| compound | symmetry | system | theory | remark | result |
|---|---|---|---|---|---|
| Hf2SnSSe5 | P3m1 | -2% biaxial strain in the (0001) plane | rev-vdW-DF2 | - | strain-induced change in total energy 9.163 meV per atom; mean in-plane stress (negative in compression) -2.985 GPa |
| MgBe3Po4 | P-43m | - | DFT-PBEsol | - | average volume per atom 27.5 Å3/atom |
| Mg2RhAl | P6_3/mmc | - | hybrid DFT (HSE06) | - | average volume per atom 17.4 Å3/atom |
| WRu8 | I4/mmm | - | HSE03 | - | density of states within about 0.2 eV of the Fermi energy 0.893 states/eV per atom |
| Li2BeSi | F-43m | - | WC | - | calculated E_g 0.33 eV |
| Au2PdAg | Fm-3m | - | DFT-PBEsol | - | density of states within about 0.2 eV of the Fermi energy 0.281 states/eV per atom; mean Fermi speed 9.439 10⁵ m/s; elastic modulus C11 151.4 GPa; elastic modulus C12 165.7 GPa; elastic modulus C44 87.26 GPa |
| Ni3ZnO7 | R-3 | +1% biaxial strain in the (0001) plane | DFT-PBEsol | - | electron effective mass 2.62 m₀ |
| HfMn2Hg3 | P4/mmm | - | DFT-PBEsol | - | average volume per atom 17.9 Å3/atom |
| C30H36Br2N2O4 | P-1 | at 1.5 GPa | r2SCAN+D3(BJ) | doubtful: two programs disagree under rVV10 | m_h* (harmonic average over directions) 2.193 m₀ |
| RuIrCo4 | C2/m | - | SevenNet-l3i5 (machine-learned potential) | - | K_0 228 GPa |
| Ge3Se4 | C2/m | - | hybrid DFT (HSE06) | - | density of states within about 0.2 eV of the Fermi energy 0.294 states/eV per atom |
| Au2CdSiS4 | I-42m | - | PET-MAD-S 1.6 (machine-learned potential) | - | minimum optical phonon frequency ω_min at the Γ point (imaginary modes negative) -54.53 cm-1 |
| TiTaNbN3 | P3m1 | at 6 GPa | DFT (LDA) | - | density of states within about 0.2 eV of the Fermi energy 0.432 states/eV per atom |
| Lu2Pt5Si2 | P4/mmm | - | DFT (r2SCAN) | - | elastic modulus C33 288.7 GPa; elastic modulus C44 91.06 GPa; Voigt-Reuss-Hill Poisson ratio ν_VRH 0.339; longitudinal sound velocity v_l (polycrystalline) 4.180 km/s; shear sound speed (polycrystalline) 2.063 km/s; Debye temperature derived from elastic moduli 270.0 K |
| NbWZr2S8 | P3m1 | - | GFN1-xTB (tight binding) | - | density of states within about 0.4 eV of the Fermi energy 0.444 states/eV per atom |
| Fe2CoPtNi2 | P4mm | - | DFT (r2SCAN) | - | average volume per atom 12.0 Å3/atom |
| Fe3ZnGe2 | P6/mmm | - | DFT-PBEsol | - | enthalpy of formation -0.10 eV per atom |
| Nb6MnMg | Pm-3 | - | DFT-PBEsol | - | average volume per atom 16.7 Å3/atom |
| NpOs2Si2 | I4/mmm | - | DFT-PBEsol | - | density of states within about 0.2 eV of the Fermi energy 2.094 states/eV per atom; degree of spin polarisation around E_F 72.66 %; shear modulus (VRH average) 65.72 GPa; Hill-averaged Young's modulus 177.2 GPa; elastic modulus C11 242.1 GPa; elastic modulus C12 185.9 GPa |
| TiTaNi2Al4 | Pmm2 | - | DFT-PBEsol | - | minimum optical phonon frequency ω_min at the Γ point (imaginary modes negative) 69.69 cm-1 |
| Pb4Sn3S6Se | Cm | - | hybrid DFT (HSE06) | - | calculated E_g 0.23 eV |
| In3B2AsSb4 | Imm2 | - | r2SCAN+D3(BJ) | - | average volume per atom 26.1 Å3/atom |
| Nb2W5 | R-3m | -1% biaxial strain in the (11-20) plane | DFT (r2SCAN) | - | density of states within about 0.2 eV of the Fermi energy 0.389 states/eV per atom; strain-induced change in total energy 4.823 meV per atom; mean in-plane stress (negative in compression) -4.647 GPa |
| Rh5Au | P4/mmm | - | DFT-PBEsol | - | average volume per atom 14.1 Å3/atom |